{"formula": "Rh3Zn", "sg": "Pm-3m", "xc": "PBEsol+DMFT", "largest lasting moment of a d shell in the paramagnet [μB]": 0.126, "largest instantaneous moment of a d shell [μB]": 1.230, "mass enhancement of the quasiparticles": 1.230}
{"formula": "tetragonal NiLi3", "sg": "P4/mmm", "xc": "PBEsol+DMFT", "largest lasting moment of a d shell in the paramagnet [μB]": 0.208, "largest instantaneous moment of a d shell [μB]": 0.939, "mass enhancement of the quasiparticles": 1.541}
{"formula": "cubic VMnSi2", "sg": "F-43m", "xc": "PBEsol+DMFT", "largest lasting moment of a d shell in the paramagnet [μB]": 0.902, "largest instantaneous moment of a d shell [μB]": 2.135, "mass enhancement of the quasiparticles": 1.885}
{"formula": "α-TiPt", "xc": "PBEsol+DMFT", "largest lasting moment of a d shell in the paramagnet [μB]": 0.219, "largest instantaneous moment of a d shell [μB]": 1.614, "mass enhancement of the quasiparticles": 1.208}
{"formula": "Fe3NiCo2", "sg": "Cmmm", "case": "on the lattice of Fe3PtCo2", "xc": "PBEsol+DMFT", "largest lasting moment of a d shell in the paramagnet [μB]": 2.123, "largest instantaneous moment of a d shell [μB]": 2.542}
{"formula": "trigonal CoNi2Al3", "sg": "P-3m1", "xc": "PBEsol+DMFT", "largest lasting moment of a d shell in the paramagnet [μB]": 0.312, "largest instantaneous moment of a d shell [μB]": 1.333, "mass enhancement of the quasiparticles": 1.403}
{"formula": "tetragonal ZrNbCO", "sg": "P4/mmm", "xc": "PBEsol+DMFT", "largest lasting moment of a d shell in the paramagnet [μB]": 0.120, "largest instantaneous moment of a d shell [μB]": 1.636, "mass enhancement of the quasiparticles": 1.054}
{"formula": "AlCoRhNi", "sg": "Pmmm", "xc": "PBEsol+DMFT", "largest lasting moment of a d shell in the paramagnet [μB]": 1.038, "largest instantaneous moment of a d shell [μB]": 1.659, "mass enhancement of the quasiparticles": 2.295}
{"formula": "monoclinic AgNiO2 (silver nickelate)", "sg": "C2/m", "xc": "PBEsol+DMFT", "largest lasting moment of a d shell in the paramagnet [μB]": 0.906, "largest instantaneous moment of a d shell [μB]": 1.461, "mass enhancement of the quasiparticles": 2.669}
{"formula": "tetragonal Zr2Rh2BiSb", "sg": "P-4m2", "xc": "PBEsol+DMFT", "largest lasting moment of a d shell in the paramagnet [μB]": 0.000, "largest instantaneous moment of a d shell [μB]": 1.167}
{"formula": "MgCo2B2", "sg": "I4/mmm", "xc": "PBEsol+DMFT", "largest lasting moment of a d shell in the paramagnet [μB]": 0.069, "largest instantaneous moment of a d shell [μB]": 1.375, "mass enhancement of the quasiparticles": 1.232}
{"formula": "Co5Al3", "sg": "Im-3m", "xc": "PBEsol+DMFT", "largest lasting moment of a d shell in the paramagnet [μB]": 1.533, "largest instantaneous moment of a d shell [μB]": 1.838, "mass enhancement of the quasiparticles": 4.399}
{"formula": "cubic CrSe2 (chromium diselenide)", "sg": "Pa-3", "xc": "PBEsol+DMFT", "largest lasting moment of a d shell in the paramagnet [μB]": 3.067, "largest instantaneous moment of a d shell [μB]": 3.358}
{"formula": "orthorhombic MnB4 (manganese tetraboride)", "sg": "Pnnm", "xc": "PBEsol+DMFT", "largest lasting moment of a d shell in the paramagnet [μB]": 0.444, "largest instantaneous moment of a d shell [μB]": 1.787, "mass enhancement of the quasiparticles": 1.849}
{"formula": "cubic LiScNiSi", "sg": "F-43m", "case": "+1.2% equibiaxial strain in (001)", "xc": "PBEsol+DMFT", "largest lasting moment of a d shell in the paramagnet [μB]": 0.014, "largest instantaneous moment of a d shell [μB]": 0.998}
{"formula": "tetragonal BaCoNiSb2", "sg": "I-4m2", "xc": "PBEsol+DMFT", "largest lasting moment of a d shell in the paramagnet [μB]": 0.712, "largest instantaneous moment of a d shell [μB]": 1.526, "mass enhancement of the quasiparticles": 1.798}
{"formula": "tetragonal V2Te", "sg": "I4/mmm", "xc": "PBEsol+DMFT", "largest lasting moment of a d shell in the paramagnet [μB]": 0.478, "largest instantaneous moment of a d shell [μB]": 2.023, "mass enhancement of the quasiparticles": 1.492}
{"formula": "orthorhombic TiS3 (titanium trisulfide)", "sg": "Cmcm", "case": "+1.5% equibiaxial strain in (010)", "xc": "PBEsol+DMFT", "largest lasting moment of a d shell in the paramagnet [μB]": 0.027, "largest instantaneous moment of a d shell [μB]": 1.481}
{"formula": "tetragonal SrCuNiP2", "sg": "I-4m2", "xc": "PBEsol+DMFT", "largest lasting moment of a d shell in the paramagnet [μB]": 0.071, "largest instantaneous moment of a d shell [μB]": 0.954, "mass enhancement of the quasiparticles": 1.198}
{"formula": "trigonal Fe2Co3Si", "sg": "P-3m1", "xc": "PBEsol+DMFT", "largest lasting moment of a d shell in the paramagnet [μB]": 2.521, "largest instantaneous moment of a d shell [μB]": 2.739}
{"formula": "orthorhombic MoPt2", "sg": "Immm", "xc": "PBEsol+DMFT", "largest lasting moment of a d shell in the paramagnet [μB]": 0.135, "largest instantaneous moment of a d shell [μB]": 1.787, "mass enhancement of the quasiparticles": 1.082}
{"formula": "rhombohedral Zr2Cr3Ir", "sg": "R-3m", "xc": "PBEsol+DMFT", "largest lasting moment of a d shell in the paramagnet [μB]": 0.442, "largest instantaneous moment of a d shell [μB]": 2.111, "mass enhancement of the quasiparticles": 1.322}
{"formula": "cubic MnGa4", "sg": "Im-3m", "xc": "PBEsol+DMFT", "largest lasting moment of a d shell in the paramagnet [μB]": 0.681, "largest instantaneous moment of a d shell [μB]": 2.010, "mass enhancement of the quasiparticles": 1.718}
{"formula": "cubic ZrWV2", "sg": "Fm-3m", "xc": "PBEsol+DMFT", "largest lasting moment of a d shell in the paramagnet [μB]": 0.552, "largest instantaneous moment of a d shell [μB]": 1.951, "mass enhancement of the quasiparticles": 1.366}
{"formula": "ScTi5", "sg": "P-62m", "xc": "PBEsol+DMFT", "largest lasting moment of a d shell in the paramagnet [μB]": 0.165, "largest instantaneous moment of a d shell [μB]": 1.687, "mass enhancement of the quasiparticles": 1.205}
{"formula": "tetragonal TiRhZn", "sg": "P4mm", "xc": "PBEsol+DMFT", "largest lasting moment of a d shell in the paramagnet [μB]": 0.333, "largest instantaneous moment of a d shell [μB]": 1.677, "mass enhancement of the quasiparticles": 1.285}
{"formula": "tetragonal BaRh2GeAs", "sg": "I4mm", "case": "+3% equibiaxial strain in (001)", "xc": "PBEsol+DMFT", "largest lasting moment of a d shell in the paramagnet [μB]": 0.076, "largest instantaneous moment of a d shell [μB]": 1.189, "mass enhancement of the quasiparticles": 1.085}
{"formula": "tetragonal CdNiSnSe4", "sg": "I-4", "case": "in the CdZnSnSe4 lattice", "xc": "PBEsol+DMFT", "largest lasting moment of a d shell in the paramagnet [μB]": 0.760, "largest instantaneous moment of a d shell [μB]": 1.128, "mass enhancement of the quasiparticles": 1.724}
{"formula": "rhombohedral Pd3Sn", "sg": "R-3m", "xc": "PBEsol+DMFT", "largest lasting moment of a d shell in the paramagnet [μB]": 0.012, "largest instantaneous moment of a d shell [μB]": 0.674, "mass enhancement of the quasiparticles": 1.027}
{"formula": "tetragonal WRh2Al", "sg": "P4/mmm", "xc": "PBEsol+DMFT", "largest lasting moment of a d shell in the paramagnet [μB]": 0.040, "largest instantaneous moment of a d shell [μB]": 1.196, "mass enhancement of the quasiparticles": 1.055}
{"formula": "tetragonal MnGaSi", "sg": "I4/mmm", "xc": "PBEsol+DMFT", "largest lasting moment of a d shell in the paramagnet [μB]": 0.297, "largest instantaneous moment of a d shell [μB]": 1.816, "mass enhancement of the quasiparticles": 1.305}
{"formula": "tetragonal MoSi2 (molybdenum disilicide)", "sg": "P4/mmm", "xc": "PBEsol+DMFT", "largest lasting moment of a d shell in the paramagnet [μB]": 0.131, "largest instantaneous moment of a d shell [μB]": 1.698, "mass enhancement of the quasiparticles": 1.080}